Calculated properties

| Compound | Space group | Method | Result |
|---|---|---|---|
| monoclinic SnInMg | No. 10 | DFT-r2SCAN | ⟨q_Bader⟩(Mg) 1.44 e; ⟨q_Bader⟩(In) -0.55 e; ⟨q_Bader⟩(Sn) -0.89 e |
| monoclinic TaBaF7 | No. 11 | DFT-HSE06 | calculated bandgap 7.96 eV |